Computed values

According to DFT-PBEsol, B diffusion along the coincidence interface of Cu(111) with N-terminated TiN(111) (matched at 4:3 surface cells, rotated by 30°, TiN strained by -2.4% and -2.4%) (remark: the same calculation in r2SCAN missed its lab check; an idealized interface) has a migration barrier of the interstitial B (along [-101]) of 1.16 eV and a migration barrier of the interstitial B (along [1-21]) of 1.16 eV.